| Formula | Symmetry | Case | Functional | Remark | Surface energy σ [J m-2] |
|---|---|---|---|---|---|
| orthorhombic Ba3 I2 Si1 | Fddd | (010) facet, 10.4 Å slab | SOGGA | doubtful: it includes the strain energy of another functional's geometry | 0.29 |